Simulation summary

* 6H-Ba3DyRu2O9: r2SCAN hole effective mass in the ab plane 3.1 mₑ
* Mn2ZrAl (Fm-3m): r2SCAN (remark: metallic, and in good metals electrons carry most of the heat) B/G 1.73, v_l 5.08 km s⁻¹, v_t 2.90 km s⁻¹, Debye-averaged speed of sound 3.23 km s⁻¹, Debye temperature T_D 380 K, κ_ph,min 0.95 W/m·K